[GGA-PBEsol] ScNi, thin (110)-oriented layer, t ≈ 9 Å, outermost Ni atoms replaced with Pd: vacuum work function = 3.72 eV
[GGA-PBEsol] Ta2BSe2, S substituting for Se in a sheet, 1 in 14 (remark: doubtful): vacuum work function = 5.13 eV
[HSE06] Mg2Sc2Ir4B (I4/mmm), (101) surface, 18.7 Å film: vacuum work function = 4.10 eV
[r²SCAN] GdCuIn (10-10) (P-62m, #189), 19.2 Å thick film: vacuum work function = 3.23 eV
[optB88-vdW] Ta3W2Ru (P4/mmm), (101) surface, 12.1 Å film: vacuum work function = 4.05 eV
[r²SCAN] HfNiGe₂ (100) (Pmn2₁, #31), 5.8 Å thick film: vacuum work function = 4.24 eV
[MS0] BaIr2Sn2 (Fddd), (010) surface, 11.5 Å film: vacuum work function = 3.73 eV
[r²SCAN] IrRh2In3, (010) film, about 13 Å thick ({110} on the underlying cubic axes), with Ga for the outermost In: vacuum work function = 4.78 eV
[HSE06] CuAl₅ (110) (Pmmm, #47), 9.0 Å thick film: vacuum work function = 3.85 eV
[HSE06] Ir₃Co (100) (Imm2, #44), 6.7 Å thick film (remark: doubtful): vacuum work function = 4.63 eV
[GGA-PBEsol] Hf₂Zr₇ (10-10) (P-62m, #189), 14.9 Å thick film: vacuum work function = 4.25 eV
[LDA] Nb₄Ru₅Zn (101) (P4/mmm, #123), 12.3 Å thick film: vacuum work function = 3.73 eV